Computed values

Crystal	Space group	Method	Result
cubic ZrFr2Br6	Fm-3m	r²SCAN+rVV10	Zr 4d orbital occupancy per atom 2.5; Br 4p orbital occupancy per atom 5.5; centre of gravity of the occupied Br 4p states with respect to the top of the valence band -1.24 eV
trigonal Sn2Bi2S5	P-3m1	r²SCAN+rVV10	Bi 6s orbital occupancy per atom 2.0; centre of gravity of the occupied Bi 6s states with respect to the top of the valence band -10.68 eV; Bi 6p orbital occupancy per atom 2.2; Sn 5s orbital occupancy per atom 1.9; centre of gravity of the occupied Sn 5s states with respect to the top of the valence band -5.63 eV; Sn 5p orbital occupancy per atom 1.6
monoclinic IrCoAs6	C2/m	DFT (r2SCAN)	As 4p orbital occupancy per atom 3.3; barycentre of the filled part of the As 4p band referenced to the Fermi energy -4.23 eV
monoclinic Nb3Sb3O13	Cm	DFT (r2SCAN)	Nb 4d orbital occupancy per atom 2.5; centre of gravity of the occupied Nb 4d states with respect to the top of the valence band -3.76 eV; Sb 5s orbital occupancy per atom 1.2; centre of gravity of the occupied Sb 5s states with respect to the top of the valence band -6.11 eV; Sb 5p orbital occupancy per atom 1.3; centre of gravity of the occupied Sb 5p states with respect to the top of the valence band -3.64 eV
K2NaCu2Cl6	C2/m	r²SCAN+U+rVV10	K 3p orbital occupancy per atom 6.0; barycentre of the filled part of the K 3p band referenced to the Fermi energy -12.66 eV; Cu 3d orbital occupancy per atom 9.6; barycentre of the filled part of the Cu 3d band referenced to the Fermi energy -2.86 eV; Cl 3p orbital occupancy per atom 5.7; barycentre of the filled part of the Cl 3p band referenced to the Fermi energy -2.67 eV
rhombohedral Ga4IrRh2Y	R-3m	DFT (r2SCAN)	Ga 4s orbital occupancy per atom 1.1; barycentre of the filled part of the Ga 4s band referenced to the Fermi energy -7.31 eV; Ga 4p orbital occupancy per atom 2.1; barycentre of the filled part of the Ga 4p band referenced to the Fermi energy -3.89 eV
orthorhombic UK2OSe3	Immm	r²SCAN+rVV10	K 3p orbital occupancy per atom 6.0; centre of gravity of the occupied K 3p states with respect to the top of the valence band -13.14 eV; U 6d orbital occupancy per atom 2.4; centre of gravity of the occupied U 6d states with respect to the top of the valence band -3.72 eV; U 5f orbital occupancy per atom 2.7; centre of gravity of the occupied U 5f states with respect to the top of the valence band -1.83 eV
trigonal BaNiP2O8	P-3	r²SCAN+U	Ba 5p orbital occupancy per atom 6.0; centre of gravity of the occupied Ba 5p states with respect to the top of the valence band -9.80 eV; Ni 3d orbital occupancy per atom 7.9; centre of gravity of the occupied Ni 3d states with respect to the top of the valence band -3.75 eV; P 3p orbital occupancy per atom 1.0; centre of gravity of the occupied P 3p states with respect to the top of the valence band -4.70 eV
orthorhombic UPb3O6	Pnma	DFT (r2SCAN)	Pb 6s orbital occupancy per atom 1.8; centre of gravity of the occupied Pb 6s states with respect to the top of the valence band -5.81 eV; Pb 6p orbital occupancy per atom 1.0; centre of gravity of the occupied Pb 6p states with respect to the top of the valence band -2.96 eV; U 6d orbital occupancy per atom 1.7; centre of gravity of the occupied U 6d states with respect to the top of the valence band -3.63 eV
tetragonal In5Co	I4/mcm	DFT (r2SCAN)	Co 3d orbital occupancy per atom 8.0; barycentre of the filled part of the Co 3d band referenced to the Fermi energy -1.47 eV; In 5s orbital occupancy per atom 1.1; barycentre of the filled part of the In 5s band referenced to the Fermi energy -5.28 eV; In 5p orbital occupancy per atom 2.0; barycentre of the filled part of the In 5p band referenced to the Fermi energy -3.49 eV
Rb2IrBr2Cl4	I4/mmm	r²SCAN+rVV10	Cl 3p orbital occupancy per atom 5.5; barycentre of the filled part of the Cl 3p band referenced to the Fermi energy -2.56 eV
Y2Fe3Rh2B4	Fmmm	DFT (r2SCAN)	Y 4d orbital occupancy per atom 2.0; barycentre of the filled part of the Y 4d band referenced to the Fermi energy -3.09 eV; Fe 3d orbital occupancy per atom 6.8; barycentre of the filled part of the Fe 3d band referenced to the Fermi energy -2.21 eV; Rh 4d orbital occupancy per atom 8.2; barycentre of the filled part of the Rh 4d band referenced to the Fermi energy -3.29 eV
orthorhombic Al3Sc7	Immm	DFT (r2SCAN)	Sc 3d orbital occupancy per atom 1.8; barycentre of the filled part of the Sc 3d band referenced to the Fermi energy -1.19 eV; Al 3p orbital occupancy per atom 2.8; barycentre of the filled part of the Al 3p band referenced to the Fermi energy -1.83 eV
tetragonal Sn3Pt4LaSr2	P-4m2	DFT (r2SCAN)	La 5d orbital occupancy per atom 2.3; barycentre of the filled part of the La 5d band referenced to the Fermi energy -2.91 eV; La 4f orbital occupancy per atom 0.2; barycentre of the filled part of the La 4f band referenced to the Fermi energy -2.51 eV; Pt 5d orbital occupancy per atom 9.1; barycentre of the filled part of the Pt 5d band referenced to the Fermi energy -3.35 eV
Sc3NiRu2In3	P-62m	DFT (r2SCAN)	In 5s orbital occupancy per atom 1.2; barycentre of the filled part of the In 5s band referenced to the Fermi energy -5.98 eV; In 5p orbital occupancy per atom 2.3; barycentre of the filled part of the In 5p band referenced to the Fermi energy -2.84 eV
tetragonal Ga7PdBa2	P-4m2	DFT (r2SCAN)	Ga 4p orbital occupancy per atom 2.3; barycentre of the filled part of the Ga 4p band referenced to the Fermi energy -3.11 eV